DFT results

At the PET-MAD-S 1.6 (machine-learned potential) level, Y3Cu2Au (No. 123) shows an isotropic shear modulus μ (Hill approximation) of 32.27 GPa, an aggregate Young's modulus Y (VRH) of 84.52 GPa, a stiffness matrix element C11 of 117.6 GPa, a stiffness matrix element C12 of 51.34 GPa, a stiffness matrix element C13 of 52.90 GPa and a stiffness matrix element C33 of 116.5 GPa.
According to r2SCAN, Sr2Mg6Sn3 (No. 157) has a DOS near EF (about ±0.4 eV) of 0.302 states/eV per atom.
According to PBEsol, LaVNiP2 (No. 119) has a formation enthalpy of -1.04 eV per atom.
According to r2SCAN, a neutral Nb-on-Pb antisite in Pb2HfNbO6 (I4mm) (30-atom cell) has an average outward displacement of the defect's nearest neighbors of 0.023 Å and a maximum host-atom displacement Δr_max of 0.122 Å.
According to HSE06, a thin film exposing the (100) face of TiCo4Ge6 (about 9 Å thick (on the ordered crystal's own axes), with Ir for the outermost Co) has a DOS near EF (about ±0.2 eV) of 0.397 states/eV per atom.
At the MACE-MPA-0 (machine-learned potential) level, Ir incorporated on the Pt sublattice (IrPt) in MgLaPt (No. 129) (1 in 8) shows a substitution energy of 0.67 eV.
At the PBEsol level, Pt2Pd2Sn (No. 12) shows a DOS near EF (about ±0.2 eV) of 0.602 states/eV per atom, an isotropic shear modulus μ (Hill approximation) of 41.41 GPa, an aggregate Young's modulus Y (VRH) of 116.6 GPa, a VRH Poisson's ratio of 0.408, a longitudinal wave velocity of the polycrystalline aggregate of 4.175 km s⁻¹ and a transverse sound velocity vt of the polycrystalline aggregate of 1.645 km s⁻¹.
At the PET-MAD-S 1.6 (machine-learned potential) level, a (001) slab of TlZnCl3 (No. 12) (19.4 Å film) shows a γ_surf of 0.08 J/m^2.
According to rev-vdW-DF2, a two-dimensional (2D) nanosheet of ZrSnTe4 (No. 36) (1 layer) has a CBM depth below vacuum of 4.24 eV.
At the HSEsol level, a (100) slab of Ru3PtNi2 (No. 51) (3.7 Å film) (remark: doubtful) shows a DOS near EF (about ±0.2 eV) of 0.788 states/eV per atom.
At the MACE-MPA-0 (machine-learned potential) level, a neutral Fe antisite on the Ti site (FeTi) (site 2 of 2) in Ti3FeS6 (No. 163) (40-atom cell, from the pure elements) shows a defect formation enthalpy ΔHf of 2.90 eV.
At the HSE06 level, RuRhTe4 (P21/c) (remark: doubtful: it includes the strain energy of another functional's geometry) shows a formation enthalpy of -0.54 eV per atom.